## gaseous ZnMe(OH), name: hydroxo(methyl)zinc
binary-encounter-Bethe (BEB) theory on G0W0 levels//ωB97X-D3(BJ) results
remark: not checked against measurements
peak position of the electron-impact ionization cross section: 92 eV

## gaseous Si(OMe), name: methoxosilicon
binary-encounter-Bethe (BEB) theory on G0W0 levels//ωB97X-D3(BJ) results
remark: not checked against measurements
peak position of the electron-impact ionization cross section: 68 eV

## gaseous SnH3I, name: trihydridoiodotin
binary-encounter-Bethe (BEB) theory on G0W0 levels//ωB97X-D3(BJ) results
remark: not checked against measurements
peak position of the electron-impact ionization cross section: 53 eV

## gaseous TeMe(OtBu), name: (tert-butoxo)(methyl)tellurium
binary-encounter-Bethe (BEB) theory on Hartree-Fock orbitals with an ωB97M-V threshold results
remark: not checked against measurements
peak position of the electron-impact ionization cross section: 72 eV

## gaseous GeHF, name: fluorogermylene
binary-encounter-Bethe (BEB) theory on G0W0 levels//ωB97X-D3(BJ) results
remark: not checked against measurements
peak position of the electron-impact ionization cross section: 75 eV

## gaseous GeMe(OMe)2, name: dimethoxo(methyl)germanium
binary-encounter-Bethe (BEB) theory on G0W0 levels//ωB97X-D3(BJ) results
remark: not checked against measurements
peak position of the electron-impact ionization cross section: 76 eV

## gaseous BH(NMe3), name: hydrido(trimethylamine)boron
binary-encounter-Bethe (BEB) theory on G0W0 levels//ωB97X-D3(BJ) results
remark: not checked against measurements; a ground state's spin is unsure
peak position of the electron-impact ionization cross section: 68 eV

## gaseous AsFBr2, name: dibromofluoroarsine
binary-encounter-Bethe (BEB) theory on G0W0 levels//ωB97X-D3(BJ) results
remark: not checked against measurements
peak position of the electron-impact ionization cross section: 68 eV

## gaseous GeH3(SMe), name: (methanethiolato)germane
binary-encounter-Bethe (BEB) theory on G0W0 levels//ωB97X-D3(BJ) results
remark: not checked against measurements
peak position of the electron-impact ionization cross section: 62 eV

## gaseous SnHI3, name: hydridotriiodotin
binary-encounter-Bethe (BEB) theory on G0W0 levels//ωB97X-D3(BJ) results
remark: not checked against measurements
peak position of the electron-impact ionization cross section: 52 eV

## gaseous CF3C≡CF, name: tetrafluoropropyne
binary-encounter-Bethe (BEB) theory on G0W0 levels//ωB97X-D3(BJ) results
remark: not checked against measurements
peak position of the electron-impact ionization cross section: 108 eV

## gaseous BiF, name: bismuth monofluoride
binary-encounter-Bethe (BEB) theory on G0W0 levels//ωB97X-D3(BJ) results
remark: not checked against measurements
peak position of the electron-impact ionization cross section: 66 eV

## gaseous CCl3I, name: trichloroiodomethane
binary-encounter-Bethe (BEB) theory on G0W0 levels//ωB97X-D3(BJ) results
remark: not checked against measurements
peak position of the electron-impact ionization cross section: 65 eV

## gaseous GeCl3(dmae), name: trichloro(2-dimethylaminoethoxy)germane
binary-encounter-Bethe (BEB) theory on G0W0 levels//ωB97X-D3(BJ) results
remark: not checked against measurements
peak position of the electron-impact ionization cross section: 73 eV

## gaseous GaMe2Cl, name: chlorodimethylgallium
binary-encounter-Bethe (BEB) theory on G0W0 levels//ωB97X-D3(BJ) results
remark: not checked against measurements
peak position of the electron-impact ionization cross section: 72 eV

## gaseous ZnMe(SiCl3), name: methyl(trichlorosilyl)zinc
binary-encounter-Bethe (BEB) theory on G0W0 levels//ωB97X-D3(BJ) results
remark: not checked against measurements
peak position of the electron-impact ionization cross section: 70 eV

## gaseous disilazane
binary-encounter-Bethe (BEB) theory on G0W0 levels//ωB97X-D3(BJ) results
remark: not checked against measurements
peak position of the electron-impact ionization cross section: 65 eV

## gaseous GeF2(OH)2, name: difluorodihydroxygermane
binary-encounter-Bethe (BEB) theory on G0W0 levels//ωB97X-D3(BJ) results
remark: not checked against measurements
peak position of the electron-impact ionization cross section: 102 eV